HSE06@PBE predicts that a 2D sheet of Sn3SSe5 in Cm (1L) (remark: doubtful) has a conduction band minimum below the vacuum level of 4.96 eV.

PBEsol predicts that the (110) surface plane of full-Heusler SnCo2V (4.2 Å thick) has a nearest-neighbor distance averaged over all atoms of 2.336 Å, a slab thickness between the outermost nuclei of 2.854 Å and a closest atom–atom distance of 2.233 Å.